Crystal	Symmetry	System	Theory	Result
Mn3NiN	P4/mmm	+1% uniaxial strain along [110]	rev-vdW-DF2	density of states within about 0.2 eV of the Fermi level 0.901 states/eV per atom; spin polarisation near the Fermi level 53.64 %; largest spin moment on one atom 3.191 μB
Pt$_6$InBi	P4/mmm	-	TPSS	density of states within about 0.2 eV of the Fermi level 0.436 states/eV per atom